Simulation summary

C in Fd-3m, +1.6% uniaxial strain along [001] by PET-OMat-S (machine-learned potential) => strain energy 4.513 meV per atom, uniaxial tensile stress (negative in compression) 15.66 GPa
FK in #225, biaxial ε_∥ = +1.5%, (001) plane by PW91 => strain energy 2.007 meV per atom, ⟨σ_∥⟩ (tension positive) 1.002 GPa
AlBP2 in #156, [1-100] axis strained uniaxially by +1.5% by PBE => strain energy 1.934 meV per atom, uniaxial tensile stress (negative in compression) 2.567 GPa
MgO, +1.6% strain along [001], no Poisson relaxation by rigid-ion Morse (force field) => strain energy 2.091 meV per atom, uniaxial tensile stress (negative in compression) 4.242 GPa